DFT results

## Ni3Pt4Mo (space group I4/mmm, No. 139), at 1.5 GPa
PET-OMat-S (machine-learned potential) results
volume: 13.7 A^3/atom

## V6MnCo (space group Cmmm), Cmmm order
r2SCAN results
volume: 12.2 A^3/atom

## In2Sr4N (space group I4_1/amd, No. 141)
PBEsol results
volume: 29.1 A^3/atom

## Zr2MoAu (space group P4/mmm)
vdW-DF3-opt2 results
volume: 18.9 A^3/atom

## Pd3Ba2P3 (space group Immm, No. 71)
PET-OMat-S (machine-learned potential) results
volume: 21.1 A^3/atom

## CaSrNI (space group P-3m1, No. 164), P3m1 order with 50% unlike pairs
r2SCAN results
volume: 24.9 A^3/atom

## N (space group Immm), at 3 GPa
LDA results
remark: doubtful: it relaxed to a cell whose proportions differ from the given one's by over 8%
volume: 13.2 A^3/atom

## Pb2YNbO6 (space group C2/m), +0.8% biaxial strain in the (001) plane
PBEsol results
volume: 14.2 A^3/atom